1. gas-phase reaction BH2F → BHF + H: PBE0-D3(BJ) B-H internuclear distance to the outgoing ligand in the undissociated reactant 1.197 Å, total Mayer-Wiberg bond order to the leaving ligand 0.97, relaxed bond force constant k$_{relaxed}$ for the bond that dissociates 375 N/m, Q$_{Bader}$(L), L = leaving ligand, reactant geometry -0.63 e, electronic dissociation energy to unrelaxed fragments 444 kJ mol⁻¹
2. gas-phase reaction BH2(CF3) → BH(CF3) + H: PBE0-D3(BJ) B-H internuclear distance to the outgoing ligand in the undissociated reactant 1.187 Å, total Mayer-Wiberg bond order to the leaving ligand 0.98, relaxed bond force constant k$_{relaxed}$ for the bond that dissociates 394 N/m, Q$_{Bader}$(L), L = leaving ligand, reactant geometry -0.60 e, electronic dissociation energy to unrelaxed fragments 456 kJ mol⁻¹
3. gas-phase reaction BH2(OMe) → BH(OMe) + H: PBE0-D3(BJ) B-H internuclear distance to the outgoing ligand in the undissociated reactant 1.203 Å, total Mayer-Wiberg bond order to the leaving ligand 0.97, relaxed bond force constant k$_{relaxed}$ for the bond that dissociates 357 N/m, Q$_{Bader}$(L), L = leaving ligand, reactant geometry -0.64 e, electronic dissociation energy to unrelaxed fragments 442 kJ mol⁻¹
4. gas-phase reaction BH → B + H: PBE0-D3(BJ) B-H internuclear distance to the outgoing ligand in the undissociated reactant 1.234 Å, total Mayer-Wiberg bond order to the leaving ligand 1.00, relaxed bond force constant k$_{relaxed}$ for the bond that dissociates 301 N/m, Q$_{Bader}$(L), L = leaving ligand, reactant geometry -0.68 e, electronic dissociation energy to unrelaxed fragments 340 kJ mol⁻¹